{"compound": "ordered Ga₀.₂Al₀.₈N", "space_group": "Immm", "method": "r²SCAN", "volume per atom [Å3/atom]": 8}